NiAs-type TiSe
functional: PBEsol
softest optical mode frequency at q = 0 (negative if unstable): 174.8 cm-1

OsIn3 (P42/mnm)
functional: BEEF-vdW
softest optical mode frequency at q = 0 (negative if unstable): 44.92 cm-1